First-principles data

When one impact of a neutral 25 eV Ar atom on initially bare Cu(111), after adding 9.1 Cl per nm² (incident along the normal, aimed at a point 0.1 Å from the middle of the widest gap between the top atoms, on a line that passes 0.09 Å from Cu 0.5 Å below the top and 1.39 Å from Cu 2.5 Å below the top, slab at 0 K) is calculated with r²SCAN molecular dynamics (remark: the total energy wasn't well conserved; one trajectory, not a mean), the maximum E_recoil over all Cu atoms of the slab is 18.35 eV and the maximum E_recoil over all Cl atoms of the slab is 0.13 eV.